DFT results

Formula & System & Method & Remark & Result \\
\hline
an O vacancy with added N near the interface of amorphous Al2O3 on amorphous InGaZn4O7 & 0.1 Å into the amorphous Al2O3 from interface 1 & HISS & one site in one model; not checked against measurements & N binding energy at fixed charge state q = +1 (free-atom reference, positive = bound) 4.22 eV; N binding energy at fixed charge state q = 0 (free-atom reference, positive = bound) 4.97 eV; E$_b$(N) at E$_F$ = E$_C$ of a-InGaZn$_4$O$_7$ (vs. free N atom, E$_b$ > 0 means bound) 6.33 eV \\
O vacancy with added N near the amorphous Al$_2$O$_3$/amorphous InGaZnO$_4$ interface & 1.4 Å into the a-Al$_2$O$_3$ from interface 2 & DFT-HSE06 & one site in one model; a nearby site is lower; a lower state of another sort isn't counted; a lower structure may be missing; includes a wider rearrangement of the stack; not checked against measurements & energy gain on capture of a free N atom (positive if bound), Fermi level at the a-InGaZnO$_4$ valence band maximum 2.86 eV; binding energy of N relative to a free N atom (positive if bound), Fermi level at midgap of amorphous InGaZnO$_4$ 1.55 eV \\